{"compound": "a free-standing (111) film of 6 cation layers cut from monoclinic (P21/c) ZrO2", "system": "bare, doped with 1 La for Zr and 1 interstitial H per 49 Å² cell, dopants in the second cation layer", "method": "PBEsol on r2SCAN+rVV10 geometries", "remark": "the same calculation in r2SCAN+rVV10 missed its lab check", "E_seg(La) relative to mid-slab sites (negative if the segregated site is preferred) [eV per La]": -0.750}
{"compound": "unsupported (101) nanosheet comprising 6 cationic layers of t-HfO2 (P42/nmc)", "system": "indexed on a 3.6 × 3.6 × 5.2 Å cell, with 2 H2O taken up on each face, doped with 1 La for Hf and 1 interstitial H per 45 Å² cell, dopants in the outermost cation layer at the face with the lower vacuum level before doping", "method": "PBEsol on r2SCAN+rVV10 geometries", "remark": "the same calculation in r2SCAN+rVV10 missed its lab check; includes the doped film's leaving its phase", "E_seg(La) relative to mid-slab sites (negative if the segregated site is preferred) [eV per La]": -1.663}